DFT results

r2SCAN run on Y2Mg3Co2 (Cmmm, #65) finished: ΔHf = -0.09 eV atom⁻¹
r2SCAN run on Ru2ZrGa (P4/mmm, #123) finished: unscreened intraband plasma energy = 5.08 eV, lowest unscreened intraband plasma energy over electric-field directions = 4.55 eV, lowest plasmon excitation energy = 16.18 eV, opaque-surface solar absorptance α_sol = 49 %, visible light transmittance of a 10 nm film = 24 %, hyperbolic window width = 0.00 eV
HSE06 run on Ag2PdO2 (C2/m, #12) finished: calculated energy gap = 1.57 eV
r2SCAN run on Gd2(SO4)3 (R-3c) finished: S–O nearest-neighbor distance = 1.47 Å, Gd–O nearest-neighbor distance = 2.27 Å
r2SCAN+U run on Rb2UI4Br2 (C2/m, #12) finished: mh* at 9° from [101] = 3.8 m₀, mh* at 28° from [10−1] = 4.7 m₀, b-axis hole effective mass = 5.6 m₀
r2SCAN run on Pd4GaSi (Pnma, #62) finished: mean Bader effective charge QB of Pd = -0.37 e, mean Bader effective charge QB of Ga = 0.59 e, mean Bader effective charge QB of Si = 0.87 e
r2SCAN run on Ca6Zn5Ga (Cmmm) finished: absorptive part of the interband relative permittivity at 0.5 eV = 66, absorptive part of the interband relative permittivity at 0.75 eV = 22, absorptive part of the interband relative permittivity at 1 eV = 11, absorptive part of the interband relative permittivity at 1.25 eV = 7.1, absorptive part of the interband relative permittivity at 1.5 eV = 5.6, absorptive part of the interband relative permittivity at 2 eV = 9.1
r2SCAN run on K2Ni2HfSe4 (P-1, #2) finished: energy above hull (E_hull) = 43 meV/atom, crystal binding energy relative to isolated atoms = 4.14 eV atom⁻¹, ρ = 5.59 g/cc, E_form (SOC) = -1.088 eV atom⁻¹